N12 run on LaBi (P4/mmm), on the lattice of LaSb finished: density of states N(E) averaged over approximately EF ± 0.2 eV = 0.603 states/eV per atom, G_VRH = 29.00 GPa, aggregate Young's modulus Y (VRH) = 77.19 GPa, single-crystal elastic constant C11 = 127.5 GPa, single-crystal elastic constant C12 = 64.65 GPa, single-crystal elastic constant C13 = 45.17 GPa